Simulation summary

With DFT-r2SCAN, we obtain for Cs24Cr7O24(AsO4) (P1) a heat of formation of -1.87 eV per atom.
Calculations on the V_Se× defect in monoclinic Sc₈As₃Se₄ (C2/m) with DFT-r2SCAN yield a total magnetic moment difference (cell with one vacancy minus perfect cell) of 0.00 μ_B.
Calculations on cubic CdIn₂S₄(110) surface (Fd-3m) with r2SCAN+rVV10 (remark: may be polar) yield a specific surface energy of 0.73 J/m².
With r2SCAN+rVV10, we obtain for cubic Rb₂ZrBr₆ (Fm-3m) a degree of elongation of the equilibrium particle shape of 1, an ECS flatness of 1, an average surface energy of the equilibrium crystal shape of 0.15 J/m², an E_form (5 nm NP) of -1.819 eV per atom and an area fraction of {001} facets in the Wulff shape of 0.0 %.
Calculations on Ce3Zr5O16 (C222) with r2SCANh yield a magnetic moment per atom of 0.00 Bohr magnetons per atom.
Calculations on tetragonal LuNi₂Si₂(101) surface (I4/mmm) (ISPIN = 1) with DFT-r2SCAN yield a specific surface energy of 2.01 J/m².
Calculations on orthorhombic W₃B₂(001) surface (Fddd) (slab: large) with RPBE yield a RPBE ΔE_ads(*H) of -0.44 eV, a *OH adsorption energy ΔE from RPBE of -0.263 eV and a RPBE ΔΔE_ads (H − OH) of -0.18 eV.
With HSEsol, we obtain for triclinic Li₇FeTa₈O₂₄ (P1) a calculated band gap Eg of 1.07 eV.